Computed values

| Formula | Space group | System | Method | Remark | Result |
|---|---|---|---|---|---|
| Ca₈Rh | Fm3̄m | - | DFT (PBEsol) | - | bulk modulus B 20 GPa |
| KZnSb(112̄0) surface | P6₃/mmc | 6.7 Å film | GAM | doubtful: it includes the strain energy of another functional's geometry | surface energy per unit area 0.31 J/m^2 |
| Ir4Rh4Ni | - | (110) film, about 11 Å thick (on the ordered crystal's own axes), with Zn for the outermost Ir | DFT (PBEsol) | - | work function φ 4.94 eV |
| Ti₃PdNi₂ | P4/mmm | - | DFT (PBEsol) | - | DOS within ~0.2 eV of EF 1.295 states/eV per atom; G_Hill 38.59 GPa; polycrystalline Young's modulus (Hill) 107.6 GPa; elastic stiffness coefficient c11 193.5 GPa; elastic stiffness coefficient c12 136.8 GPa; elastic stiffness coefficient c13 171.1 GPa |
| Zr₂MnRh(110) surface | P4/mmm | 11.3 Å film | DFT (r2SCAN) | doubtful | surface energy per unit area 1.63 J/m^2 |
| Ti₂Ta(101̄1) surface | P6/mmm | 11.3 Å film | DFT (r2SCAN) | doubtful: the cell's symmetry or starting geometry may have kept it from a lower structure | slab thickness between the outermost nuclei 9.294 Å |
| Hf₂NiZnN(101) surface | P4/nmm | 13.0 Å film | DFT (PBEsol) | - | DOS within ~0.2 eV of EF 0.540 states/eV per atom |
| Mg4AlNbO8 | F-43m | neutral Mg vacancy, 56-atom cell | DFT (r2SCAN) | - | average nearest-neighbor outward relaxation at the defect site 0.136 Å; greatest distance moved by any host atom 0.180 Å |
| Pb₃Se₄ | C2/m | - | rVV10 | - | average volume per atom 31.2 Å³/atom |
| Ti₄Nb₃Pt₂(0001) surface | P3̄m1 | 8.4 Å film | DFT (r2SCAN) | - | DOS within ~0.2 eV of EF 1.666 states/eV per atom |
| Hf3S2SeTe3 | Cm | sheet, 2 layers | rVV10 | - | work function φ 4.95 eV |
| SrCuGaN | P4/nmm | - | OFR2 | doubtful: it includes the strain energy of another functional's geometry | ΔEf -0.52 eV atom⁻¹ |